Simulation summary

cubic Pt<sub>4</sub>AlGa<sub>3</sub> (space group #229) / DFT (LDA) (remark: doubtful: it includes the strain energy of another functional's geometry) / mixing energy relative to PtAl and PtGa in the Pm-3m structure: 10.09 meV/atom